Simulation summary

| crystal | space group | system | theory | remark | result |
|---|---|---|---|---|---|
| gaseous In(EtCp)Me | - | name: (ethylcyclopentadienyl)(methyl)indium | ωB97X-D3(BJ) | - | minimum center–ligand bond length r(In–C) 2.211 Å; max. central atom-ligand distance d(In-C) 2.826 Å; C-In-EtCp angle 105 degrees |
| clean TiN(100) | - | C atom (bonded to H, 2 C and Ru; one of 4 alike) of intact adsorbed tricarbonyl(1,3-cyclohexadiene)ruthenium, coverage 0.86 × 10¹⁴ cm⁻² | r2SCAN on r2SCAN+rVV10 geometries | - | Bader atomic charge q(C) in the electronic ground state -0.10 e; spread of initial-state C 1s binding-energy shifts over like sites (maximum minus minimum) 0.75 eV |
| amorphous In-Ga-Zn-O (In:Ga:Zn = 1:4:1) | - | In atom (bonded to 6 O; 3.97 Å from the defect) at an O vacancy holding two H (charge +2; as one H on metal and a hydroxyl; the missing O was bonded to 3 Ga; nearest metals Ga at 1.8 Å, Ga at 2.4 Å, Ga at 2.8 Å, Ga at 2.9 Å and Ga at 3.1 Å) | DFT (r2SCAN) | such values missed their lab check, which had only other elements; a learned potential made the glass | ¹¹⁵In quadrupole coupling C_Q (eQV_zz/h) 181 MHz; quadrupole asymmetry parameter η 0.50 |
| As + Cs system (two neutral atoms in free space) | - | most stable electronic state found, E = 0 for the dissociated atoms | scalar-relativistic r2SCAN | not checked against measurements | interaction energy at a separation of 2.2 Å 1.437 eV; interaction energy at a separation of 2.4 Å 0.424 eV; interaction energy at a separation of 2.6 Å -0.536 eV; interaction energy at a separation of 2.8 Å -1.038 eV |
| diamond-cubic Ge | Fd-3m | As migration by the interstitial mechanism, path: the lowest for long-range travel, charge +1 | DFT (PBEsol) | - | migration energy barrier 0.09 eV |
| P substituting for Ni at the Σ5 (210)[001] symmetric tilt grain boundary in CsCl-type NiAl | - | one solute atom per 0.73 nm² | DFT (PBEsol) | not checked against measurements | Rice-Wang change in work of separation per solute atom, solute at its most stable site on either fracture surface (negative if embrittling) -2.03 eV |
| gas-phase ion-pair formation e⁻ + PCl2(OiPr) → PCl(OiPr)⁺ + Cl⁻ + e⁻ | - | - | CCSD(T)//ωB97X-D3(BJ) | not checked against measurements | thermodynamic threshold (T = 0 K) 7.22 eV |
| amorphous In-Ga-Zn-O (In:Ga:Zn = 2:1:1) | - | O atom (bonded to 3 In; to 4 In without the defect; 2.84 Å from the defect) at an O vacancy holding one H (charge +1; as H on metal; the missing O was bonded to 3 In and 1 Ga; nearest metals In at 2.0 Å, Ga at 2.0 Å, In at 2.7 Å, In at 3.3 Å and Ga at 3.6 Å) | LAK on r2SCAN geometries | such values missed their lab check; a learned potential made the glass | ¹⁷O QCC (C_Q) 4.50 MHz |
| O$_{2}$(ads) → 2 O(ads) on Ru(0001) with 5.9 preadsorbed O atoms per nm² | - | slab area 1.02 × 10⁻¹⁴ cm² per cell | harmonic transition-state theory on RPBE//rev-vdW-DF2 | no saddle, as the path falls straight to the products | log₁₀ of the forward rate constant k$_{f}$ (s⁻¹) at 200 °C 13.0; log₁₀ of the forward rate constant k$_{f}$ (s⁻¹) at 300 °C 13.1; log₁₀ of the forward rate constant k$_{f}$ (s⁻¹) at 400 °C 13.1; log₁₀(k_−1/s⁻¹), reverse step, per site with θ = 1 for each reacting adsorbate, T = 300 °C -9.7 |
| a-In-Ga-O (cation ratio In:Ga = 1:5) | - | Ga atom (bonded to 5 O at 1.84 to 2.10 Å), quenched structure 1, no defects | r2SCAN with semicore states | such values missed their lab check; a learned potential made the glass | gallium-71 quadrupolar coupling C_Q -18.4 MHz |
| α-cristobalite SiO$_{2}$(101) surface with 2.4 OSi(CH3)3 and 2.4 OH groups per nm² | - | O atom (in C3H6O2; bonded to C, and to Si of the surface) of reacted EtCOOH (turned into C4H9O2 (with CH3 from the slab, on Si)), coverage 0.61 × 10¹⁴ cm⁻² | r2SCAN ΔSCF on r2SCAN+rVV10 geometries | not checked against measurements; one of several forms of this termination; other products may be lower | core-level O 1s binding-energy shift (relative to O bonded to C in gaseous EtCOOH) -1.68 eV; initial-state part of the O 1s shift (relative to O bonded to C in gaseous EtCOOH) -0.45 eV; final-state (screening) part of the O 1s shift (relative to O bonded to C in gaseous EtCOOH) -1.23 eV |
| reaction Al(Me-amd)(CH3)* → Al(Me-amd)* + CH3* on Al-terminated θ-CuAl2(001) | - | Me-amd: N,N'-dimethylacetamidinate | harmonic transition-state theory on RPBE//rev-vdW-DF2 | the barrier may be too low, as DFT didn't follow the whole path | log₁₀ of the forward rate constant k$_{f}$ (s⁻¹) at 200 °C 7.4; log₁₀ of the forward rate constant k$_{f}$ (s⁻¹) at 300 °C 8.9; log₁₀ of the forward rate constant k$_{f}$ (s⁻¹) at 400 °C 9.9; log₁₀(k_−1/s⁻¹), reverse step, per site with θ = 1 for each reacting adsorbate, T = 300 °C 12.3 |
| perovskite-phase SrTiO$_{3}$ with Hf occupying 2 of the Ti sites in 8 formula units | - | one quasi-random cell, stress-free, space group Cc, pseudocubic axes a ≤ b ≤ c, single domain at 0 K and fixed strain | DFT (PBEsol) | the same calculation in r2SCAN+rVV10 missed its lab check; a very soft mode makes the permittivity uncertain along one axis; functionals give different space groups; the cell is polar, so this may be a frozen ferroelectric's response; omits the quantum motion that keeps real SrTiO3 non-polar | lowest principal static k-value 49.0; intermediate principal static relative permittivity 145; maximum static dielectric eigenvalue ε$_{max}$ 249 |
| the reaction Al(acac)(CH3)2* → Al(CH3)2* + acac* on Al/Ir-terminated IrAl(110) | - | acac: acetylacetonate | rev-vdW-DF2 | this method puts whole depositions too far uphill; a bond is so stretched that an adsorbate may be little more than its pieces | ΔE$_{rxn}$ (species adsorbed separately) 0.63 eV |
| gaseous MoCl4(NCMe)⁺ | - | doublet, cation of: (acetonitrile)tetrachloromolybdenum | ωB97X-D3(BJ) | - | minimum center–ligand bond length r(Mo–Cl) 2.181 Å; max. central atom-ligand distance d(Mo-Cl) 2.188 Å; Mo-N internuclear distance 2.217 Å; minimum Cl-Mo-Cl angle 96 °; maximum Cl-Mo-Cl angle 126 °; narrowest Cl–Mo–N angle 84 ° |
| short-circuited RhAl/BaTiO$_{3}$/RhAl (001) heterostructure with Rh-terminated RhAl and with BaTiO$_{3}$ in the tetragonal P4mm phase | - | 16 cation planes thick, ending in TiO2 below and BaO above, CsCl-type RhAl strained to fit the film, abrupt single-domain model, polarized toward the top interface | PBEsol with a finer k-mesh on r2SCAN+rVV10 geometries | the same calculation in HSE06 missed its lab check; the electrode is strained by up to 5.7%; a band edge may be pinned at the Fermi level | φ$_{Bn}$ at the interface where P points from the electrode into the film 0.26 eV; electron barrier height for polarization directed toward the interface 0.43 eV; Φ$_{p}$ (P pointing away from the interface) 1.57 eV; hole barrier Φ$_{h}$ at the interface with positive bound polarization charge 1.39 eV |
| Cl + Pd system (two neutral atoms in free space) | - | lowest electronic state found, unrestricted calculation | scalar-relativistic r2SCAN | - | ⟨S²⟩ at 1.2 Å 0.75; ⟨S²⟩ at 1.3 Å 0.76; ⟨S²⟩ at 1.4 Å 0.76; ⟨S²⟩ at 1.5 Å 0.76; ⟨S²⟩ at 1.6 Å 0.76; ⟨S²⟩ at 1.8 Å 0.75 |
| Sn single atom on suspended monolayer h-BN with a single V_N defect | - | TS for passing through the sheet | r2SCAN+rVV10 | - | out-of-plane position relative to the sheet center plane 0.30 Å; atoms-in-molecules (AIM) charge on Sn 0.92 e; μ_Sn (Hirshfeld) 0.23 μB; M$_{tot}$ 1 μB; shortest Sn–N distance d$_{min}$ 2.05 Å; shortest Sn–B distance d$_{min}$ 2.06 Å |
| amorphous HfO$_{2}$ surface bearing 6.7 OH groups per nm² | - | bis(ethylcyclopentadienyl)ruthenium adsorbed on a full inhibitor layer of butanethiol (bound by BuSH + OH* → C4H9S* + H2O; 3.3 per nm²), less one molecule per cell,, 1.19 nm² of surface per supercell | ωB97M-V//r2SCAN+rVV10 | not checked against measurements; one patch of a glass that a learned potential made | molecular adsorption energy (negative if bound) -1.19 eV |
| F + Ta system (two neutral atoms in free space) | - | lowest electronic state found, unrestricted calculation | scalar-relativistic LDA | unlike r2SCAN's | 2M_S at R = 1.5 Å 2 |
| a free-standing (111) film of 3 cation layers cut from polar orthorhombic (Pca21) Hf0.5Zr0.5O2 | - | polar axis c, Hf and Zr in alternate planes, bare | r2SCAN+rVV10 | not checked against measurements | average metal–oxygen bond distance for O bonded to 2 cations at the positively poled surface 2.03 Å; mean net Bader charge of O coordinated to 2 metal atoms at the positive polar face -1.30 e; average metal–oxygen bond distance for O bonded to 3 cations at the positively poled surface 2.14 Å; mean net Bader charge of O coordinated to 3 metal atoms at the positive polar face -1.34 e; average metal–oxygen bond distance for O bonded to 4 cations at the positively poled surface 2.18 Å; mean net Bader charge of O coordinated to 4 metal atoms at the positive polar face -1.35 e |
| Mo(110) surface, no adsorbates or surface termination groups | - | reaction NMe2* → NMe* + CH3* (ligand's decomposition on a metal; following HNMe2 → NMe2* + H), slab model with a 1.12 nm² lateral cell | transition-state theory on RPBE//r2SCAN+rVV10 | - | common logarithm of the reaction rate constant over the barrier (s⁻¹) at T = 100 °C -4.6; common logarithm of the reaction rate constant over the barrier (s⁻¹) at T = 200 °C -0.8; common logarithm of the reaction rate constant over the barrier (s⁻¹) at T = 300 °C 1.7; common logarithm of the reaction rate constant over the barrier (s⁻¹) at T = 400 °C 3.4 |
| alpha-Al2O3 | R-3c | Ga on Al's site next to interstitial O, charge -2, atom: Al with 7 O at 1.83 to 2.36 Å, 1.9 Å from the defect | PBEsol ΔSCF on r2SCAN geometries | such values missed their lab check, which had only other elements | Al 2p core-electron binding energy shift (ΔCEBE) relative to the pristine lattice -0.61 eV |
| midpoint of 1/3[1$\bar{1}$00] slip on (0001) in random hcp Ru$_{0.917}$Ta$_{0.083}$ | - | unsegregated | RPBE on r2SCAN geometries | not checked against measurements | generalized stacking fault energy per unit area 753 mJ/m² |